Calculated properties

[PET-OMat-S (machine-learned potential)] Nb2Ru (P-3m1): formation energy = -0.21 eV/atom